Within RPBE//r²SCAN+rVV10, the removal of one surface atom as GeH(g) on O/H-Ge(111) (one H atop every surface Ge, 14.4 O per nm²) (1.25 nm² slab cell) (remark: not checked against measurements; a rebuilt layer, which a real surface needn't reach; an upper bound) is found to have an energy cost of removal at the easiest site found, with any ligands abstracted from the surface of 3.60 eV.
Within rev-vdW-DF2//r²SCAN+rVV10, the removal of one surface atom as SiF3(g) on initially bare 4H-SiC(11-20), after adsorbing 22.4 F per nm² (1.07 nm² cell) (remark: not checked against measurements; a rebuilt layer, which a real surface needn't reach; an upper bound) is found to have an energy cost of removal at the easiest site found, with any ligands abstracted from the surface of 3.35 eV.